Computed values

FeYF6 in Fm-3m, No. 225, (001) facet, film thickness 8.2 Å / DFT (PBEsol) / E_vac − E_VBM: 7.64 eV
Sr2Ti2Bi2OF2 in I4/mmm, (100) surface, 4.1 Å film / BEEF-vdW / E_vac − E_VBM: 3.66 eV
Zn2Mg2Se3Te in Cm, No. 8, (010) facet, film thickness 4.2 Å / DFT-LDA / E_vac − E_VBM: 6.19 eV
La2OS2 in Cmc2_1, No. 36, (010) facet, film thickness 7.6 Å / HISS+SOC / E_vac − E_VBM: 5.62 eV